DFT results

compound; space group; system; theory; remark; ²⁹Si isotropic hf coupling (Axx + Ayy + Azz)/3 [MHz]; ²⁹Si anisotropic hyperfine parameter b (with A∥ = a + 2b) [MHz]
diamond cubic Si; Fd-3m; Zn on Si's site next to interstitial F, charge 0, spin 1/2, about Cs symmetry, nucleus: Si with 4 Si at 2.35 to 2.36 Å, 6.09 Å from the atom with the most spin, mean of 2 alike; HSE06 hybrid DFT; the isotropic part lacks core polarization; -9.39; -3.37
low quartz (SiO2); -; interstitial H, charge 0, spin 1/2, about C2 symmetry, nucleus: Si with 4 O at 1.61 Å, 2.81 Å from the atom with the most spin, mean of 2 alike; PBEsol on HSE06 geometries; "this charge is never the stable one; the isotropic part lacks core polarization"; 1.64; -0.69
beta-Si3N4; -; Ga substituting for Si, charge 0, spin 1/2, about Cs symmetry, nucleus: Si with 4 N at 1.73 to 1.74 Å, 3.35 Å from the atom with the most spin, mean of 4 alike; HSE06 hybrid DFT; the isotropic part lacks core polarization; 4.45; -0.50
4H-SiC; -; F-vacancy pair (F(C)–v(C)), 4H polytype, charge 0, spin 1/2, on the quasi-cubic site of C and the quasi-cubic site of C, about C1 symmetry, nucleus: Si with 4 C at 1.88 to 1.92 Å, 3.11 Å from the atom with the most spin; DD-PBE0 on HSE06 geometries; the isotropic part lacks core polarization; -59.7; -1.57